First-principles data

According to r2SCAN with HSE06 band edges, a TaB/SiGe (110) Schottky contact (remark: this method failed its lab check) has an electron barrier of 0.53 eV and a hole barrier of 0.51 eV.

According to r2SCAN+rVV10 with HSE06 band edges, P-3m1 Sb2Te(0001) on Cmc21 BaZnF4(110) (remark: this method failed a lab check: a barrier's change between two metals on one substrate) has an electron barrier of 2.99 eV and a hole barrier of 4.18 eV.

At the r2SCAN+rVV10 with HSE06 band edges level, the orthorhombic BaPd (010)/cubic ZnSe2 (100) contact (remark: this method failed a lab check: a barrier's change between two metals on one substrate) shows an electron barrier of 1.55 eV and a hole barrier of 0.11 eV.

At the r2SCAN+rVV10 with HSE06 band edges level, the body-centered tetragonal In (101)/orthorhombic Ta3N5 (110) contact (remark: this method failed a lab check: a barrier's change between two metals on one substrate) shows an electron barrier of 0.20 eV and a hole barrier of 2.04 eV.

According to r2SCAN+rVV10 with HSE06 band edges, Pm-3m RuAl(110) on Ia-3d Y3Al5O12(110) (remark: this method failed a lab check: a barrier's change between two metals on one substrate) has an electron barrier of 2.24 eV and a hole barrier of 4.00 eV.

According to r2SCAN with HSE06 band edges, a Ho/Ga2AsP (001) Schottky contact (remark: this method failed a lab check: a barrier's change between two contacts on one III–V crystal; this method failed a lab check: a barrier's change between two nitrides or other such compounds on Si or Ge; 4f levels left out) has an electron barrier of 0.44 eV and a hole barrier of 1.37 eV.

According to r2SCAN+rVV10 with HSE06 band edges, the cubic TiN (100)/cubic GaP (110) contact (remark: this method failed a lab check: a barrier's change between two metals on one substrate) has an electron barrier of 1.04 eV and a hole barrier of 1.17 eV.

According to r2SCAN with HSE06 band edges, a CrSi/Si (111) Schottky contact, with Be segregated at the interface (remark: this method failed its lab check) has an electron barrier of 0.51 eV and a hole barrier of 0.61 eV.